First-principles data

| Crystal | Space group | Case | Method | Width of the defect's emission band at half its height, at 300 K [eV] | Defect's Huang-Rhys factor |
|---|---|---|---|---|---|
| GaAl3P4 | P-43m | Ga vacancy | the study of a defect (r2SCAN, along one configuration coordinate) | 0.28 | 7.6 |